Simulation summary

## Al7P4As3 (R3m)
vdW-DF-C09 results
heat of formation: -0.5 eV per atom